Computed values

With r2SCAN, we obtain for Co1 F6 Mn1 [R-3] (remark: not the ground state) a V/N of 11.8 Å3/atom. With PET-OMat-S (machine-learned potential), we obtain for In2SSe2 [I41md] an incompressibility of 19 GPa. With r²SCAN+rVV10, we obtain for Ge1 Ni2 Zn1 [P4/mmm] a density of states within about 0.2 eV of the Fermi energy of 0.433 states/eV per atom and a mean carrier speed at the Fermi energy of 5.959 10⁵ m/s. Calculations on Ca1 Cu4 Zn2 [I4/mmm] with HSE06 (remark: doubtful: it includes the strain energy of another functional's geometry) yield a heat of formation of -0.12 eV atom⁻¹.